Computed values

Within r2SCAN+rVV10, monoclinic SnGeCSi9 [Cm] (remark: doubtful: it includes the strain energy of another functional's geometry) is found to have an energy of mixing from SnGe2Si9 and SnC2Si9 in the Cm structure of -9.127 meV/atom.